When the point defect Be_In in zincblende indium arsenide (F-43m) (in the q = -1 charge state) is calculated with r2SCAN, the Be–As distance to the 4 nearest As neighbors is 2.34 Å.